Q: What does DFT-HSE06 give for a Si dangling bond (backed by three N) with added H near the interface of Si3N4 on the polar faces of GaN (1.0 Å into the amorphous Si3N4 from interface 2, the N face, (000-1), of GaN against Si3N4) (remark: one site in one model; a lower structure may be missing; a form with H as a separate proton is probably lower; not checked against measurements)?
A: The energy gained by binding H, relative to interstitial H 1.8 Å into a-Si3N4, for EF at the GaN valence-band edge is -4.92 eV and the H binding energy (positive if bound) relative to interstitial H 1.8 Å into amorphous Si3N4, Fermi level at mid-gap of GaN is -1.71 eV.

Q: What does rev-vdW-DF2//r²SCAN+rVV10 give for the etch step (*Si)2SiCl2 → the surface without it + SiCl2(g) (SiCl2 leaving; once the site has reacted with 1 Cl2) on mono-Cl-terminated Si(111), one Cl per top-layer Si (A = 1.15 nm² per surface cell) (remark: r2SCAN+rVV10 missed its lab check on barriers; a structure isn't fully relaxed; an adsorbed atom starts beneath the surface; includes the strain of a crowded layer; its electronic state is in doubt; other bonds change too)?
A: The transition-state energy relative to the adsorbed products is 0.75 eV.

Q: What does DFT (LDA) give for a bilayer of GaSe-type GaInS2 (S-In-Ga-S from the bottom) on PtSe2 sliding from AbC AccA to AbC BaaB stacking (anion positions in capital letters, lowest plane first, strained to remove the lattice mismatch) (remark: not checked against measurements)?
A: The unit-cell parameter is 3.669 Å, the change in the vacuum-to-vacuum electric potential difference, top minus bottom is -113.0 mV, the half the magnitude of the change in 2D out-of-plane polarization on switching is 0.500 pC/m, the energy barrier to sliding out of AbC AccA stacking is 22.02 meV per unit cell, the sliding barrier per area out of AbC AccA stacking is 1.889 meV/Å² and the E_barrier for interlayer sliding out of AbC BaaB stacking is 20.10 meV per unit cell.

Task: estimate the r²SCAN+rVV10 on rescaled r²SCAN geometries result for the O_i defect in divanadium nitride (V2N) (P-31m) (preferred site, O from H2O with H2 evolution) (remark: not checked against measurements).
Answer: solution energy E_sol excluding zero-point energy -0.04 eV and heat of solution with the ZPE correction calculated in r2SCAN -0.25 eV

Q: What does HISS give for the S_O defect in HZO (HfZrO4) (Pc) (at an O site coordinated by 2 Hf and 1 Zr (mean distance 2.11 Å), magnetic moment 1 μB in charge state +3 and 0 μB in charge state +2, metastable configuration in charge state +2) (remark: one charge is never the lowest (negative U); such values missed their lab check)?
A: The Franck–Condon energy EFC in final charge state +3, from the ground-state geometry of initial charge state +2 is 1.27 eV, the HR factor, q = +3, starting at the q = +2 geometry is 34, the effective vibrational energy ħΩ of the charge +3 state along the +3/+2 configuration coordinate is 32 meV, the Franck–Condon energy EFC in final charge state +2, from the ground-state geometry of initial charge state +3 is 1.84 eV, the HR factor, q = +2, starting at the q = +3 geometry is 49 and the effective vibrational energy ħΩ of the charge +2 state along the +3/+2 configuration coordinate is 34 meV.

Q: What does DFT-HSE06 give for a •N≡Si2Ga dangling bond with the N replaced by Se, near the interface of Si3N4 on polar-face Al0.25Ga0.75N (interface 1, a-Si3N4 on the metal face of Al0.25Ga0.75N(0001), 1.3 Å into the Si3N4) (remark: one site in one model; a metastable level; this method missed its lab check)?
A: The E(+1/0) − EV, with EV of Al0.25Ga0.75N is 1.20 eV.

Task: estimate the DFT-HSE06 result for the Be_Ga-Vac_Ga associate in wurtzite gallium nitride (P6_3mc) (charge -2, spin 1, about C1 symmetry, nucleus: Ga with 4 N at 1.92 to 1.96 Å, 5.23 Å from the atom with the most spin) (remark: the isotropic part lacks core polarization).
Answer: ⁶⁹Ga isotropic hyperfine coupling -50.8 MHz and ⁶⁹Ga anisotropic hyperfine parameter b (A∥ = a + 2b) 0.48 MHz

Task: estimate the PBEsol on HSE06 geometries result for Ga on Si's site next to S on C's site in 4H-SiC (P63mc) (4H polytype, charge 0, spin 1/2, on the hexagonal site of C and the hexagonal site of Si, about C1 symmetry, nucleus: Si with 4 C at 1.87 to 1.89 Å, 3.1 Å from the atom with the most spin) (remark: may not be the lowest state of this charge; the cell is far too small for this state; sensitive to the k-mesh).
Answer: ∫(ρ↑ − ρ↓) dV over the atom's Voronoi cell 0.016 electrons

Q: What does optB88-vdW//rev-vdW-DF2 give for the surface step SiH3CH3* → CH3* + SiH3* on Si-terminated tetragonal WSi2(112) with a preadsorbed W coverage of 18.5 nm⁻² (lateral cell area: 1.24 nm²) (remark: not checked against measurements; an adsorbed state may be short-lived; it may split as it lands; the layer is metastable)?
A: The reaction energy with each species adsorbed separately is -0.83 eV.

Q: What does r²SCAN on HSE06 geometries give for the Mn_Hf defect in zircon-type hafnium silicate (charge 0, spin 3/2, about C2v symmetry, nucleus: O with 1 Si at 1.64 Å, 1 Mn at 2.10 Å and 1 Hf at 2.27 Å, 2.1 Å from the atom with the most spin, mean of 2 alike)?
A: The ¹⁷O quadrupole coupling constant is -4.61 MHz and the ∫(ρ↑ − ρ↓) dV over the atom's Voronoi cell is 0.010 electrons.

Q: What does optB88-vdW//rev-vdW-DF2 give for HCHO(ads) → HCO(ads) + H(ads) on Ru(0001) at a CH2CHCHCH2 precoverage of 2.0 nm⁻² (lateral cell area: 1.02 nm²) (remark: the same calculation in rev-vdW-DF2 missed its lab check on clean surfaces' barriers; any barrier to entering the layer is left out)?
A: The transition-state energy relative to the gas-phase reactant is -1.17 eV.

Q: What does r²SCAN on HSE06 geometries give for the Ta_Zr-H_i associate in monoclinic zirconium dioxide (charge +1, spin 1/2, about C1 symmetry, nucleus: H with 1 O at 0.98 Å and 1 Ta at 2.36 Å, part of the defect, 2.36 Å from the atom with the most spin) (remark: this charge is never the stable one)?
A: The isotropic component of the ¹H hyperfine tensor is 20.3 MHz, the electron–nuclear dipolar coupling A_dip of ¹H (A∥ = A_iso + 2A_dip) is 4.23 MHz and the ∫(ρ↑ − ρ↓) dV over the atom's Voronoi cell is 0.020 electrons.